Computed values

PdPt3 in Pmmm by PET-OMat-S (machine-learned potential) -> arithmetic mean of the Voigt and Reuss shear moduli 39.79 GPa, Hill Young's modulus E_H 112.7 GPa, ν (Hill average) 0.416, longitudinal acoustic velocity (polycrystalline average) 3.870 km s⁻¹, v_t (polycrystal) 1.466 km s⁻¹, Debye temperature (elastic) 198.6 K
CoRu3AgCd3 in P4mm, no. 99 by PET-OMat-S (machine-learned potential) -> arithmetic mean of the Voigt and Reuss shear moduli 45.05 GPa, Hill Young's modulus E_H 117.9 GPa, C11 149.1 GPa, C12 82.78 GPa, C13 81.35 GPa, C33 138.7 GPa
zinc-blende SiSn by GFN1-xTB (tight binding) -> arithmetic mean of the Voigt and Reuss shear moduli 24.47 GPa, Hill Young's modulus E_H 65.09 GPa, energy difference ΔE with respect to the P3m1 phase 84.82 meV per atom, ν (Hill average) 0.330, empirical Vickers hardness estimate 3.695 GPa, longitudinal acoustic velocity (polycrystalline average) 4.660 km s⁻¹
Sc3AlN4 in P-6m2, no. 187 by MACE-MPA-0 (machine-learned potential) -> arithmetic mean of the Voigt and Reuss shear moduli 71.18 GPa, Hill Young's modulus E_H 186.5 GPa, ν (Hill average) 0.310, longitudinal acoustic velocity (polycrystalline average) 8.494 km s⁻¹, v_t (polycrystal) 4.457 km s⁻¹, Debye temperature (elastic) 637.4 K